Simulation summary

[r²SCAN] Y8CP3S4 (R-3m): wavelength (dip in reflectance) = 730 nm, reflectance (dip in reflectance) = 7 %
[r²SCAN] Ti5Al2C2N (R-3m): field gradient Vzz (N) = -0.13 ×10²¹ V/m², field gradient's asymmetry (N) = 0.00, quadrupole coupling size (N) = 0.066 MHz, highest NQR line (N) = 0.050 MHz
[r²SCAN] Hf3Ni2RhGa3 (P-62m): colour CIELAB (L*) = 77, colour CIELAB (a*) = -2, colour CIELAB (b*) = -3, colour CIELAB (C*) = 4
[r2SCAN+rVV10] MnTeI (Pmmn): field gradient Vzz (I) = -30.4 ×10²¹ V/m², field gradient's asymmetry (I) = 0.07, quadrupole coupling size (I) = 506 MHz, highest NQR line (I) = 152 MHz
[r²SCAN] La3Pd20Si6 (Fm-3m): states at the Fermi level per eV per atom of its element (La 5d) = 0.49, states at the Fermi level per eV per atom of its element (La 4f) = 0.045, states at the Fermi level per eV per atom of its element (Pd 4d) = 0.21, states at the Fermi level per eV per atom of its element (Si 3p) = 0.45
[r2SCAN+U+rVV10] TlMnInI4 (P21/m): hole mass (at 4° from the normal to the ab plane) = 0.44 m_e, hole mass (at 4° from a) = 0.66 m_e, hole mass (along b) = 1.9 m_e
[r2SCAN+U] ZnNiPtO4 (Imma): electron density of states mass = 0.48 m_e, effective density of conduction states at 300 K = 8.3e+18 per cm³, distance to the next conduction band of its spin = 0.94 eV, hole mass = 2.4 m_e, hole density of states mass = 6.0 m_e, effective density of valence states at 300 K = 3.7e+20 per cm³
[r2SCAN with spin–orbit coupling] InV3O9 (C2/c): valence spin splitting = 0.00 meV, valence spin splitting coefficient α = 0.00 eV Å, conduction spin splitting = 0.00 meV, conduction spin splitting coefficient α = 0.00 eV Å
[r²SCAN] Li4Ca3Cr2N6 (C2/m): states at the Fermi level = 0.064 per eV per atom
[r²SCAN] SrLaAgAu (Amm2): states at Fermi level with spin-orbit coupling = 0.75 per eV per atom
[r²SCAN] La2NiCu3As4 (P-4m2): permittivity at 633 nm (ε1) = 2.5, permittivity at 633 nm (ε2) = 21
[r²SCAN] YZr2Rh (Immm): permittivity at 633 nm (ε1) = -3.9, permittivity at 633 nm (ε2) = 21
[r2SCAN+rVV10] La5Sb2AsN (P4/mmm): bulk modulus = 69 GPa
[r²SCAN] Li5S2Cl (P21/c): energy above hull = 43 meV/atom, cohesive energy = 3.49 eV/atom, density = 1.70 g/cm³
[r²SCAN] Zr6Ru5Pd (Immm): nearest neighbours (Zr–Ru) = 2.80 Å, nearest neighbours (Zr–Pd) = 2.85 Å
[r²SCAN] CuAg2 (I4/mmm): absorption of a small sphere in water (400 to 700 nm) = 36 μm²/μm³, absorption of a small sphere in water (700 to 1350 nm) = 0.63 μm²/μm³